At the hybrid DFT (HSE06) level, ordered RbAlAs0.5P0.5 in P2/c, monoclinic (superlattice with 2/2 periodicity) shows a computed band gap of 1.10 eV.
At the SCAN level, yttrium platinum lead germanide (Y2Pt4PbGe) in P-3m1, trigonal (superlattice with 1/1 periodicity) shows a computed band gap of 0.00 eV.
According to SCAN, ordered Sn0.125Ge0.125Si0.75 in I-4, tetragonal (superlattice with 1/1 periodicity) has a computed band gap of 0.74 eV.
According to DFT-PBEsol, MoRh2Ga in I4/mmm has a computed band gap of 0.00 eV.
At the hybrid DFT (HSE06) level, the Nb-W compound NbW3 in Immm, orthorhombic shows a computed band gap of 0.00 eV.
At the HSE06@PBE level, a nanosheet of WSTe (bilayer, parallel stacking, S over Te) shows a computed band gap of 0.59 eV.
At the hybrid DFT (HSE06) level, BaSrIn2Sn2H2 in Pm (1 + 1 superlattice) shows a computed band gap of 0.73 eV.
At the DFT-PBEsol level, Cs2Tl2NiPdSe4 in Pmm2, orthorhombic (superlattice with 1/1 periodicity) (remark: doubtful: the gap is so narrow that the bands may be crossed or inverted) shows a computed band gap of 0.12 eV.
At the hybrid DFT (HSE06) level, AgInSeS in R-3m, rhombohedral (superlattice with 2/2 periodicity) (remark: doubtful) shows a computed band gap of 0.58 eV.
According to PBEsol+DMFT, the Nb-Mo-Co compound NbMo2Co3 in P-6m2, hexagonal has a computed band gap of 0.00 eV.
At the hybrid DFT (HSE06) level, ordered InSeTe0.5S0.5 in Cm, monoclinic (superlattice with 1/1 periodicity) shows a computed band gap of 0.81 eV.
According to hybrid DFT (HSE06), Sr2Zn2In4SnPb in P4mm, tetragonal (superlattice with 1/1 periodicity) has a computed band gap of 0.00 eV.